PBEsol predicts that C at the asymmetric 61.9° grain boundary (1 -5 5)/(-7 -1 1) (Σ17) in bcc Mo (lowest arrangement found, 5.64 solute atoms per nm²) (remark: not checked against measurements; a lower structure may exist) has a segregation energy from its most stable site in bulk Mo (negative if bound) (mean per solute atom) of -2.11 eV.